Relaxed structures from a DFT study of these cases:
- an O vacancy with added S near the interface of HfO2 on Si(001)
- an O vacancy near the interface of HfO2 on Si(001)

They can include metastable forms and reference structures, such as a clean host or a free molecule. Learned potentials proposed many of the starting structures, and made any amorphous part.

A periodic cell (H4Hf39O90Si104), relaxed in r2SCAN:
237
Lattice="10.8885 0 0 0 10.8885 0 -0.3885 -0.5417 31.6355" pbc="T T T"
O 1.32 9.322 0.13
O 1.253 4.17 0.192
Si 7.643 8.332 0.381
Si 0.157 10.452 0.427
Si 5.345 10.66 0.417
Si 2.403 3.032 0.557
Si 0.001 5.156 0.644
Si 7.438 3.142 0.72
Si 5.829 4.941 0.739
Si 2.379 8.189 0.675
Si 1.234 1.282 1.692
Si 9.324 9.434 1.694
Si 6.537 1.287 1.815
Si 9.327 3.974 1.901
Si 3.979 4.062 1.929
Si 6.708 6.756 1.901
Si 3.926 9.453 1.87
Si 1.146 6.712 1.968
Si 8.018 10.83 3.101
Si 2.566 -0.021 3.171
Si 10.727 2.563 3.152
Si 5.29 8.084 3.223
Si 10.633 8.111 3.2
Si 5.231 2.609 3.27
Si 2.596 5.407 3.269
Si 8.08 5.426 3.279
Si 9.365 1.256 4.546
Si 1.205 3.974 4.53
Si 1.171 9.481 4.517
Si 6.678 9.474 4.523
Si 3.895 1.266 4.627
Si 6.652 4.015 4.559
Si 3.929 6.76 4.626
Si 9.402 6.756 4.657
Si 5.309 -0.086 5.916
Si 10.716 -0.078 5.92
Si 2.546 2.644 5.94
Si 8.026 2.642 5.903
Si 5.293 5.372 5.94
Si 10.778 5.358 5.928
Si 2.54 8.124 5.914
Si 8.006 8.122 5.934
Si 1.183 1.287 7.285
Si 6.664 1.281 7.284
Si 3.928 3.999 7.296
Si 9.393 4.005 7.267
Si 1.229 6.728 7.303
Si 6.659 6.748 7.286
Si 3.936 9.451 7.272
Si 9.376 9.455 7.307
Si 2.578 -0.066 8.603
Si 5.302 2.639 8.642
Si 10.735 2.656 8.64
Si 8.044 5.388 8.606
Si 5.282 8.083 8.633
Si 10.736 8.082 8.648
Si 8.02 -0.07 8.657
Si 2.586 5.36 8.66
Si 3.914 1.277 9.994
Si 9.392 1.3 10.005
Si 1.205 4.003 10.028
Si 6.689 4.034 9.962
Si 3.971 6.697 10.011
Si 9.392 6.71 10.021
Si 6.638 9.443 10.005
Si 1.243 9.455 9.972
Si -0.098 -0.051 11.309
Si 5.266 -0.075 11.34
Si 8.052 2.704 11.323
Si 7.983 8.043 11.343
Si 2.592 8.063 11.3
Si 2.574 2.633 11.369
Si 5.34 5.337 11.361
Si -0.129 5.375 11.398
Si 6.607 1.393 12.603
Si 9.396 9.453 12.567
Si 3.974 3.971 12.715
Si 1.288 6.73 12.722
Si 3.939 9.377 12.686
Si 1.231 1.277 12.764
Si 9.4 4.018 12.782
Si 6.671 6.663 12.786
Si 8.032 0.016 13.749
Si -0.164 8.108 13.919
Si 2.586 -0.173 14.034
Si 5.303 2.638 14.111
Si -0.084 2.685 14.142
Si 2.711 5.388 14.061
Si 5.272 8.029 14.086
Si 8.024 5.316 14.199
Si 6.771 9.516 15.089
Si 9.249 1.306 15.257
Si 4.094 1.015 15.373
Si 9.516 6.728 15.388
Si 1.149 9.403 15.37
Si 1.3 4.148 15.475
Si 6.6 3.989 15.62
Si 3.97 6.711 15.609
Si 8.208 8.326 16.395
Si 10.391 -0.261 16.472
O 3.175 1.745 16.544
Si 2.031 7.632 16.599
Si 5.662 -0.133 16.687
Si 7.694 2.244 16.741
Si 0.383 5.904 16.707
Si 2.751 3.213 17.054
Si 5.177 5.241 17.096
O 9.246 9.508 17.185
O 6.673 1.036 17.326
O 7.122 7.693 17.405
O 4.056 4.078 17.641
H 8.399 2.779 17.941
O 10.649 0.488 17.966
H 2.245 8.117 17.989
O 5.062 9.846 17.993
O 0.075 5.425 18.254
O 5.728 5.875 18.548
O 2.242 2.772 18.569
Hf 5.971 8.03 18.971
Hf 9.235 10.299 19.194
Hf 0.941 1.471 19.425
O 7.673 9.121 19.463
O 1.703 10.417 19.536
O 3.848 7.925 19.629
Hf 3.681 10.021 19.668
O 10.513 2.899 19.797
O 8.7 6.286 19.809
O 4.503 1.047 19.947
O 8.12 0.967 19.881
Hf 3.902 3.1 20.025
O 5.792 3.525 19.994
Hf 10.192 4.936 19.974
O 10.12 8.854 20.238
Hf 6.933 5.111 20.373
O 3.074 4.832 20.568
O 8.519 3.916 20.711
O 6.552 7.161 20.708
O 5.407 9.632 20.714
O 10.489 0.467 20.769
Hf 6.366 0.598 20.845
O 2.115 2.075 21.051
Hf 8.439 7.916 21.129
Hf 3.162 6.802 21.19
Hf 9.193 2.102 21.372
O 0.602 5.316 21.46
Hf 0.812 9.708 21.461
O 1.451 7.762 21.614
O 2.915 10.143 21.626
O 7.538 10.001 21.925
O 7.257 1.96 22.118
O 4.073 2.971 22.244
Hf 1.808 3.821 22.36
O 6.585 5.105 22.371
O 9.143 6.282 22.371
O 4.436 7.621 22.358
O -0.187 2.867 22.555
O 5.257 0.455 22.698
Hf 3.245 0.899 22.749
O 10.09 8.725 22.757
Hf 5.666 9.072 22.835
O 3.141 5.435 23.005
Hf 0.143 6.768 23.02
O 7.437 7.99 23.202
O 0.986 -0.237 23.278
O 9.16 0.825 23.404
Hf 5.023 4.408 23.472
O 2.057 2.267 23.702
Hf 8.613 9.775 23.743
O 0.892 5.052 24.046
Hf 7.792 6.038 24.007
Hf 0.186 1.52 24.098
Hf 6.84 1.471 24.067
O 1.639 7.725 24.35
O 3.286 -0.227 24.472
O 6.304 3.31 24.459
O 6.687 10.353 24.488
O 5.738 6.003 24.595
O 9.942 6.689 24.814
O 4.938 8.62 24.78
Hf 2.64 6.005 25.005
O 3.715 4.189 25.218
O 8.559 4.49 25.183
Hf 1.647 9.597 25.298
O 5.102 1.424 25.535
O 0.272 2.891 25.548
O 8.912 9.653 25.693
O 0.716 0.431 25.798
O 8.024 1.499 25.764
Hf 10.515 4.825 25.781
O 7.655 7.127 25.775
Hf 4.777 10.344 25.905
Hf 5.681 7.309 26.163
O 3.662 6.863 26.522
Hf 4.316 2.912 26.639
O 1.409 5.685 26.561
Hf 9.425 7.798 26.581
O 0.359 8.713 26.723
Hf 7.74 3.298 26.779
O 3.056 9.559 26.782
O 5.881 4.169 26.932
O 6.217 9.244 27.051
Hf 7.999 -0.115 27.32
O 9.726 3.399 27.313
Hf 0.433 1.844 27.392
O 2.432 2.723 27.463
O 9.86 6.009 27.484
O 4.479 0.425 27.927
O 9.799 0.511 27.893
O 7.055 1.708 27.984
O 6.137 6.75 28.123
Hf 2.338 6.688 28.18
O 8.894 8.912 28.206
O 1.414 0.244 28.551
O 7.81 4.332 28.708
O 3.638 5.271 28.724
Hf -0.076 9.743 28.741
O 4.741 2.955 28.827
Hf 3.131 9.978 28.839
Hf 5.844 4.9 28.915
Hf 9.991 4.638 29.024
O 1.642 8.507 29
O 0.424 3 29.119
O 6.936 -0.429 29.197
O 1.135 5.409 29.183
O 4.347 8.427 29.161
Hf 6.349 8.492 29.238
Hf 5.661 1.184 29.345
Hf 2.383 3.659 29.279
O 7.494 7.329 30.469
O 10.202 10.247 30.538
O 4.411 -0.097 30.598
O 2.753 2.353 30.733
H 7.21 2.276 30.844
O 5.379 4.872 30.813
O 9.757 5.097 30.918
H 2.631 6.982 31.132
O 6.066 8.963 31.508
